An aluminum-vacancy complex in c-Si (in its lowest form at each charge) was studied in HSE, where its relaxation volume (charge 0) equals -16.8 Å³, its slope of the formation energy with tensile biaxial strain in the (001) plane (charge 0, minimum over orientations) equals 100 meV/%, its slope of the formation energy with tensile biaxial strain in the (001) plane (charge 0, maximum over orientations) equals 144 meV/%, its slope of the formation energy with tensile strain under uniaxial stress along [110] (charge 0, minimum over orientations) equals -19 meV/% and its slope of the formation energy with tensile strain under uniaxial stress along [110] (charge 0, maximum over orientations) equals 113 meV/%.
Within DD-r2SCAN, the tungsten interstitial in monoclinic HfO2 (P21/c, monoclinic) (in its lowest form at each charge) (remark: not checked against measurements) is found to have a relaxation volume (charge +2, Fermi level at the valence band top) of 13.3 Å³, a relaxation volume (charge +2, Fermi level at the conduction band bottom) of 15.8 Å³, a slope of the formation energy with tensile biaxial strain in the (001) plane (charge +2, Fermi level at the valence band top) of -156 meV/% and a slope of the formation energy with tensile strain under uniaxial stress along [100] (charge +2, Fermi level at the valence band top) of -16 meV/%.